Calculated properties

Ca2AsI [No. 166], temperature: 600, bands: hse06, doping: 19
functional: Boltzmann transport at a constant relaxation time (r2SCAN's bands fitted to HSE06's, with spin-orbit coupling)
Seebeck coefficient with 10¹⁹ holes per cm³ at 600 K from the bands alone: 440 μV/K
conductivity mass with 10¹⁹ holes per cm³ at 600 K: 1.76 mₑ
complexity factor with 10¹⁹ holes per cm³ at 600 K: 0.8
peak power factor with holes at 600 K for 10 fs: 23.5 μW/(cm K²)
peak power factor with holes at 600 K for 10 fs along the best axis: 36.6 μW/(cm K²)
ratio of the best axis's peak power factor with holes at 600 K to the worst axis's at that doping: 52.7

RbSb [No. 19], temperature: 600, bands: hse06, doping: 19
functional: Boltzmann transport at a constant relaxation time (r2SCAN's bands fitted to HSE06's, with spin-orbit coupling)
Seebeck coefficient with 10¹⁹ holes per cm³ at 600 K from the bands alone: 468 μV/K
conductivity mass with 10¹⁹ holes per cm³ at 600 K: 1.44 mₑ
complexity factor with 10¹⁹ holes per cm³ at 600 K: 1.5
peak power factor with holes at 600 K for 10 fs: 20.3 μW/(cm K²)
peak power factor with holes at 600 K for 10 fs along the best axis: 50.9 μW/(cm K²)
ratio of the best axis's peak power factor with holes at 600 K to the worst axis's at that doping: 19.7

BeAg2SiTe4 [No. 82], temperature: 600, bands: hse06, doping: 19
functional: Boltzmann transport at a constant relaxation time (r2SCAN's bands fitted to HSE06's, with spin-orbit coupling)
Seebeck coefficient with 10¹⁹ holes per cm³ at 600 K from the bands alone: 324 μV/K
conductivity mass with 10¹⁹ holes per cm³ at 600 K: 0.48 mₑ
complexity factor with 10¹⁹ holes per cm³ at 600 K: 1.5
peak power factor with holes at 600 K for 10 fs: 21.7 μW/(cm K²)
peak power factor with holes at 600 K for 10 fs along the best axis: 22.3 μW/(cm K²)
ratio of the best axis's peak power factor with holes at 600 K to the worst axis's at that doping: 1.1

Sr3P4 [No. 43], temperature: 600, bands: hse06, doping: 19
functional: Boltzmann transport at a constant relaxation time (r2SCAN's bands fitted to HSE06's, with spin-orbit coupling)
Seebeck coefficient with 10¹⁹ holes per cm³ at 600 K from the bands alone: 539 μV/K
conductivity mass with 10¹⁹ holes per cm³ at 600 K: 2.09 mₑ
complexity factor with 10¹⁹ holes per cm³ at 600 K: 2.0
peak power factor with holes at 600 K for 10 fs: 26.5 μW/(cm K²)
peak power factor with holes at 600 K for 10 fs along the best axis: 36.9 μW/(cm K²)
ratio of the best axis's peak power factor with holes at 600 K to the worst axis's at that doping: 2.0

La2MgNiO6 [R-3], temperature: 600, bands: hse06, doping: 19
functional: Boltzmann transport at a constant relaxation time (r2SCAN's bands fitted to HSE06's, with spin-orbit coupling)
Seebeck coefficient with 10¹⁹ holes per cm³ at 600 K from the bands alone: 529 μV/K
conductivity mass with 10¹⁹ holes per cm³ at 600 K: 2.61 mₑ
complexity factor with 10¹⁹ holes per cm³ at 600 K: 1.3
peak power factor with holes at 600 K for 10 fs: 30.9 μW/(cm K²)
peak power factor with holes at 600 K for 10 fs along the best axis: 41.3 μW/(cm K²)
ratio of the best axis's peak power factor with holes at 600 K to the worst axis's at that doping: 1.6

Cu2SrGeSe4 [No. 40], temperature: 600, bands: hse06, doping: 19
functional: Boltzmann transport at a constant relaxation time (r2SCAN's bands fitted to HSE06's, with spin-orbit coupling)
Seebeck coefficient with 10¹⁹ holes per cm³ at 600 K from the bands alone: 457 μV/K
conductivity mass with 10¹⁹ holes per cm³ at 600 K: 1.05 mₑ
complexity factor with 10¹⁹ holes per cm³ at 600 K: 2.2
peak power factor with holes at 600 K for 10 fs: 25.8 μW/(cm K²)
peak power factor with holes at 600 K for 10 fs along the best axis: 44.6 μW/(cm K²)
ratio of the best axis's peak power factor with holes at 600 K to the worst axis's at that doping: 5.7

CdCu2GeTe2S2 [No. 31], temperature: 600, bands: hse06, doping: 19
functional: Boltzmann transport at a constant relaxation time (r2SCAN's bands fitted to HSE06's, with spin-orbit coupling)
Seebeck coefficient with 10¹⁹ holes per cm³ at 600 K from the bands alone: 386 μV/K
conductivity mass with 10¹⁹ holes per cm³ at 600 K: 0.90 mₑ
complexity factor with 10¹⁹ holes per cm³ at 600 K: 1.2
peak power factor with holes at 600 K for 10 fs: 16.5 μW/(cm K²)
peak power factor with holes at 600 K for 10 fs along the best axis: 19.9 μW/(cm K²)
ratio of the best axis's peak power factor with holes at 600 K to the worst axis's at that doping: 1.6

AlCdSbTe [No. 160], temperature: 600, bands: hse06, doping: 19
functional: Boltzmann transport at a constant relaxation time (r2SCAN's bands fitted to HSE06's, with spin-orbit coupling)
Seebeck coefficient with 10¹⁹ holes per cm³ at 600 K from the bands alone: 313 μV/K
conductivity mass with 10¹⁹ holes per cm³ at 600 K: 0.47 mₑ
complexity factor with 10¹⁹ holes per cm³ at 600 K: 1.3
peak power factor with holes at 600 K for 10 fs: 15.6 μW/(cm K²)
peak power factor with holes at 600 K for 10 fs along the best axis: 16.6 μW/(cm K²)
ratio of the best axis's peak power factor with holes at 600 K to the worst axis's at that doping: 1.2

GeSi7 [No. 215], temperature: 600, bands: hse06, doping: 19
functional: Boltzmann transport at a constant relaxation time (r2SCAN's bands fitted to HSE06's, with spin-orbit coupling)
Seebeck coefficient with 10¹⁹ holes per cm³ at 600 K from the bands alone: 396 μV/K
conductivity mass with 10¹⁹ holes per cm³ at 600 K: 0.36 mₑ
complexity factor with 10¹⁹ holes per cm³ at 600 K: 5.2
peak power factor with holes at 600 K for 10 fs: 40.9 μW/(cm K²)
peak power factor with holes at 600 K for 10 fs along the best axis: 40.9 μW/(cm K²)
ratio of the best axis's peak power factor with holes at 600 K to the worst axis's at that doping: 1.0

CdZnGe2P4 [I-4], temperature: 600, bands: hse06, doping: 19
functional: Boltzmann transport at a constant relaxation time (r2SCAN's bands fitted to HSE06's, with spin-orbit coupling)
Seebeck coefficient with 10¹⁹ holes per cm³ at 600 K from the bands alone: 421 μV/K
conductivity mass with 10¹⁹ holes per cm³ at 600 K: 0.51 mₑ
complexity factor with 10¹⁹ holes per cm³ at 600 K: 4.1
peak power factor with holes at 600 K for 10 fs: 41.9 μW/(cm K²)
peak power factor with holes at 600 K for 10 fs along the best axis: 44.2 μW/(cm K²)
ratio of the best axis's peak power factor with holes at 600 K to the worst axis's at that doping: 1.1

SiTeS [No. 14], temperature: 600, bands: hse06, doping: 19
functional: Boltzmann transport at a constant relaxation time (r2SCAN's bands fitted to HSE06's, with spin-orbit coupling)
Seebeck coefficient with 10¹⁹ holes per cm³ at 600 K from the bands alone: 557 μV/K
conductivity mass with 10¹⁹ holes per cm³ at 600 K: 5.35 mₑ
complexity factor with 10¹⁹ holes per cm³ at 600 K: 0.6
peak power factor with holes at 600 K for 10 fs: 12.0 μW/(cm K²)
peak power factor with holes at 600 K for 10 fs along the best axis: 20.4 μW/(cm K²)
ratio of the best axis's peak power factor with holes at 600 K to the worst axis's at that doping: 2.8

Sr3P14 [No. 14], temperature: 600, bands: hse06, doping: 19
functional: Boltzmann transport at a constant relaxation time (r2SCAN's bands fitted to HSE06's, with spin-orbit coupling)
Seebeck coefficient with 10¹⁹ holes per cm³ at 600 K from the bands alone: 555 μV/K
conductivity mass with 10¹⁹ holes per cm³ at 600 K: 3.41 mₑ
complexity factor with 10¹⁹ holes per cm³ at 600 K: 1.1
peak power factor with holes at 600 K for 10 fs: 19.2 μW/(cm K²)
peak power factor with holes at 600 K for 10 fs along the best axis: 21.9 μW/(cm K²)
ratio of the best axis's peak power factor with holes at 600 K to the worst axis's at that doping: 1.4

tetragonal silver indium sulfide, temperature: 600, bands: hse06, doping: 19
functional: Boltzmann transport at a constant relaxation time (r2SCAN's bands fitted to HSE06's, with spin-orbit coupling)
Seebeck coefficient with 10¹⁹ holes per cm³ at 600 K from the bands alone: 446 μV/K
conductivity mass with 10¹⁹ holes per cm³ at 600 K: 1.00 mₑ
complexity factor with 10¹⁹ holes per cm³ at 600 K: 2.0
peak power factor with holes at 600 K for 10 fs: 35.0 μW/(cm K²)
peak power factor with holes at 600 K for 10 fs along the best axis: 35.1 μW/(cm K²)
ratio of the best axis's peak power factor with holes at 600 K to the worst axis's at that doping: 1.0

Na2AuSb [Cmcm], temperature: 600, bands: hse06, doping: 19
functional: Boltzmann transport at a constant relaxation time (r2SCAN's bands fitted to HSE06's, with spin-orbit coupling)
Seebeck coefficient with 10¹⁹ holes per cm³ at 600 K from the bands alone: 380 μV/K
conductivity mass with 10¹⁹ holes per cm³ at 600 K: 0.49 mₑ
complexity factor with 10¹⁹ holes per cm³ at 600 K: 2.8
peak power factor with holes at 600 K for 10 fs: 65.4 μW/(cm K²)
peak power factor with holes at 600 K for 10 fs along the best axis: 131.1 μW/(cm K²)
ratio of the best axis's peak power factor with holes at 600 K to the worst axis's at that doping: 37.6

Cu3RbSe2 [No. 164], temperature: 600, bands: hse06, doping: 19
functional: Boltzmann transport at a constant relaxation time (r2SCAN's bands fitted to HSE06's, with spin-orbit coupling)
Seebeck coefficient with 10¹⁹ holes per cm³ at 600 K from the bands alone: 420 μV/K
conductivity mass with 10¹⁹ holes per cm³ at 600 K: 1.09 mₑ
complexity factor with 10¹⁹ holes per cm³ at 600 K: 1.3
peak power factor with holes at 600 K for 10 fs: 21.1 μW/(cm K²)
peak power factor with holes at 600 K for 10 fs along the best axis: 31.2 μW/(cm K²)
ratio of the best axis's peak power factor with holes at 600 K to the worst axis's at that doping: 16.0

SrCaO4 [No. 123], temperature: 600, bands: hse06, doping: 19
functional: Boltzmann transport at a constant relaxation time (r2SCAN's bands fitted to HSE06's, with spin-orbit coupling)
Seebeck coefficient with 10¹⁹ holes per cm³ at 600 K from the bands alone: 596 μV/K
conductivity mass with 10¹⁹ holes per cm³ at 600 K: 2.56 mₑ
complexity factor with 10¹⁹ holes per cm³ at 600 K: 2.8
peak power factor with holes at 600 K for 10 fs: 47.3 μW/(cm K²)
peak power factor with holes at 600 K for 10 fs along the best axis: 84.2 μW/(cm K²)
ratio of the best axis's peak power factor with holes at 600 K to the worst axis's at that doping: 2.9